{"formula": "the gas-phase dissociative electron attachment e⁻ + MoOFCl → MoOF⁻ + Cl", "xc": "CCSD(T)//ωB97X-D3(BJ)", "remark": "not checked against measurements; some of this molecule's thresholds have a large triples correction", "thermochemical threshold Eth(0 K) [eV]": 2.92}
{"formula": "TiN(100) (clean surface)", "case": "reaction [C4H10O3P]* + Ru(tmm)(CO)3 → [C4H10O3P]Ru(tmm)(CO)2* + CO (Ru(tmm)(CO)3 = tricarbonyl(trimethylenemethane)ruthenium) at a full inhibitor layer of butylphosphonic acid (bound by BuPO3H2 → PC4H10O3* + ½ H2; 5.6 per nm²), lateral cell area: 1.78 nm²", "xc": "optB88-vdW//r²SCAN+rVV10", "remark": "not checked against measurements; from a constrained structure, not a true saddle; its electronic state is in doubt", "activation barrier relative to the adsorbed state [eV]": 9.32}
{"formula": "monoclinic HfO2", "sg": "P21/c", "case": "F on O's site next to F on O's site, charge -1, spin 1/2, on the O site with 3 Hf at a mean 2.08 Å and the O site with 3 Hf at a mean 2.08 Å, about C1 symmetry, nucleus: Hf with 6 O at 2.03 to 2.39 Å and 1 F at 2.33 Å, 3.56 Å from the atom with the most spin", "xc": "r²SCAN on HSE06 geometries", "remark": "hardly checked against measurements for such a metal; the orbital term is left out, and may be large; the isotropic part lacks core polarization", "A_iso(¹⁷⁷Hf) [MHz]": -36.5, "axial hyperfine constant b of hafnium-177 with A∥ = a + 2b [MHz]": -1.37}
{"formula": "V_O near the a-Al2O3/a-InGaZn4O7 interface", "case": "a-Al2O3 side, 0.7 Å from interface 1, local coordination 2 Al + 1 Zn", "xc": "HSE06", "remark": "one site in one model", "total spin magnetization in charge state 0 [μB]": 0.00, "minimum cross-vacancy Al-Zn distance, q = 0 [Å]": 2.50}
{"formula": "Se vacancy with added F near the interface of amorphous HfO2 on monolayer WSe2", "case": "distance to interface 1 = 1.6 Å, in 1L-WSe2", "xc": "r²SCAN+rVV10", "remark": "one site in one model; includes a wider rearrangement of the stack; its depth differs with its charge; not checked against measurements", "detachment energy of fluorine as a free atom, with the charge state staying at -1 [eV]": 5.84, "binding energy (positive if bound) relative to a free F atom (Fermi level at mid-gap of monolayer WSe2) [eV]": 5.57, "binding energy (positive if bound) relative to a free F atom (Fermi level at the CBM of monolayer WSe2) [eV]": 5.84}
{"formula": "vapor-phase ligand metathesis of ZrCl4 with SiH(CH3)3 giving ZrHCl3 and SiCl(CH3)3", "xc": "transition-state theory with Eckart tunneling on ωB97M-V//ωB97X-D3(BJ)", "remark": "not checked against measurements", "common logarithm of the limiting high-pressure reaction probability per collision at 100 °C": -17.9, "common logarithm of the limiting high-pressure reaction probability per collision at 200 °C": -15.2, "common logarithm of the limiting high-pressure reaction probability per collision at 300 °C": -13.5, "common logarithm of the limiting high-pressure reaction probability per collision at 400 °C": -12.3}
{"formula": "the gas-phase reaction Ru(C2H5)Cp(CO)2 + SiH(NH2)3 → RuHCp(CO)2 + Si(NH2)3(CH2CH3)", "case": "second reactant: a molecular model of a hydride on nitride; surface modeled: silicon nitride", "xc": "PBE0-D3(BJ)//ωB97X-D3(BJ)", "remark": "not checked against measurements", "ΔrH(298 K) [kJ/mol]": -70.5}
{"formula": "La_Si substitution in the W(110)/amorphous SiO2/W(110) sandwich containing 1.8 extra O per nm²", "case": "distance 3.0 Å to the electrode's outermost atomic plane, interface 1, bonds to 4 O, 8.8×10¹³ cm⁻²", "xc": "PBEsol", "remark": "one site in one model; the defect moves or rebonds away from this site; includes another atom's leaving its site; not checked against measurements", "formation energy at the electrode's Fermi level (against double hcp La and Si) [eV]": -3.22}
{"formula": "Gd-doped wurtzite AlN with Gd on 33.3% of cation sites", "case": "zero stress, one Al32Gd16N48 special quasirandom structure (SQS)", "xc": "LDA", "remark": "the same calculation in r2SCAN+rVV10 missed its lab check", "square of the thickness-mode electromechanical coupling factor kt [%]": 12.2}
{"formula": "near-interfacial V_O defect with one F atom added, a-SiO2 on a-InGaZnO4", "case": "6.4 Å into the a-InGaZnO4 from interface 1", "xc": "HISS", "remark": "one site in one model; shallow levels aren't counted", "thermodynamically stable charge state for all Fermi levels in the gap of amorphous InGaZnO4 [e]": 1}
{"formula": "hydroxylated (0001) surface of α-Al2O3 with a bridging OH density of 15.3 nm⁻²", "case": "Hf atom (bonded to 4 I, and to 3 O of the surface) of intact adsorbed HfI4, adsorbate coverage of 0.73 per nm²", "xc": "r²SCAN on r²SCAN+rVV10 geometries", "ground-state Bader charge of Hf [e]": 2.30, "q_Bader(Hf) with the core hole (hole charge included) [e]": 2.11, "change in adsorbate Bader electron population from the ground state to the core-hole state (overestimates electron transfer)": 0.30}
{"formula": "SiH3N(CH3)2 adsorbed on Co/Si-terminated CoSi(100) precovered with 1.3 iPr-amd per nm²", "case": "1.56 nm² cell, iPr-amd: N,N'-diisopropylacetamidinate", "xc": "optB88-vdW//rev-vdW-DF2", "remark": "the same calculation in rev-vdW-DF2 missed its lab check on clean surfaces; it may split as it lands", "Ead (negative = bound) [eV]": -1.20}